Computed values

formula; symmetry; case; theory; remark; result
tetragonal LaFeAsO; -; (113) slab, half a layer of Fe₂As₂ termination above La, 2 O, La, Fe₂As₂ and La, from the bulk band edges; hybrid DFT (HSE06); -; CBM depth below vacuum 2.73 eV
Zr₄RuIr₃; I4/mmm; -; DFT (r2SCAN); -; principal EFG component Vzz at the Ru site 1.14 ×10²¹ V/m²
Pb₃GeO₅; P2₁; substitutional Al on the Ge site (AlGe), in the growth that favours it most; r2SCAN with HSE06 band edges; further charges may be stable; formation energy for EF in the middle of the band gap 0.40 eV
ScNb₆Cl₁₈; R3̄; -; r2SCAN+rVV10; -; ΔHf -1.77 eV/atom